DFT results

formula & symmetry & method & density of states within about 0.4 eV of the Fermi level [states/eV per atom] \\
\hline
hexagonal Pt$_2$BiSb & P$\bar{6}$m2, no. 187 & r²SCAN & 0.477 \\